Computed values

Compound	System	Theory	Remark	Share of the named motion in the band [%]
hydroxylated (101) face of α-cristobalite SiO₂ with 4.9 OH nm⁻² present as single silanols	band of the bend of OH bonded to Mo (mixed with the torsion of OH bonded to Mo; the lower in wavenumber of 2 such; one mode per cell) at the reacting site after the step O-MoCl3(OH)* + H2O → O-MoCl2(OH)2* + HCl (earlier: MoCl5 binds at O-H and loses Cl as HCl, then H2O replaces the grafted group's Cl with OH, releasing HCl), 1.6 nm² cell	r2SCAN+rVV10	the product may have lower forms	72